Calculated properties

Within HISS, an Ag$_{9}$Cu(110) slab (space group C2/m, #12) (thickness t = 11.2 Å) is found to have a mean density of states in a window of roughly ±0.2 eV centred on E$_{F}$ of 0.246 states/eV per atom.
A neutral Rh vacancy in YSc2RhAl3Si2 (space group Amm2) (36-atom cell, from the pure elements) was studied in LDA (remark: doubtful: it includes the strain energy of another functional's geometry), where its E$_{form}$ equals 3.65 eV.
RhIn2 (space group I4/mcm) was studied in OFR2 (remark: doubtful: it includes the strain energy of another functional's geometry), where its E$_{form}$ equals -0.37 eV atom⁻¹.
Within HSE, the (100) surface of BaSn2Te3 (space group C2/c) (14.0 Å film) is found to have a computed bandgap energy of 1.37 eV.